Simulation summary

Crystal  Symmetry  System  Method  Remark  Result
vanadium(IV) oxybromide  Immm  two-dimensional (2D) nanosheet, 1 layer  TM  -  maximum atom-resolved spin moment 1.031 μ_B
Cu$_5$Al  -  (10-10)-oriented film, about 8 Å thick ({11-20} on the underlying hexagonal axes), with Ru for the outermost Cu  SOGGA  -  work function Φ 4.8 eV
W2Mo  C2/m  Ta substituting for W (next to 6 Mo and 2 W), 1 in 16  r2SCAN  -  substitution energy E$_{sub}$ -0.6 eV
MnRhCoSi  F-43m  (110) surface, 8.1 Å film  HSE06  doubtful: it includes the strain energy of another functional's geometry  γ$_{surf}$ 1.9 J/m2
LiRaFeF$_6$  P312  (11-20)-oriented surface, 10.6 Å film  HSE06  -  γ$_{surf}$ 0.5 J/m2
Ti$_{12}$Ir$_2$CuNi  Fm-3  -  SCAN+rVV10  doubtful: it includes the strain energy of another functional's geometry  formation energy -0.4 eV atom⁻¹
Zn$_2$PBr  P-4m2  $\mathrm{S_{Br}}$ defect, 1 in 8  WC  doubtful: it includes the strain energy of another functional's geometry  substitution energy E$_{sub}$ 0.7 eV
La$_3$In$_2$Ga  P-3m1  -  r2SCAN  -  lattice parameter a 5.506 angstrom; unit cell dimension c 6.773 angstrom; density 6.686 g/cm³; average nearest-neighbor distance ⟨d$_{NN}$⟩ 3.342 angstrom; shortest interatomic distance d$_{min}$ 3.338 angstrom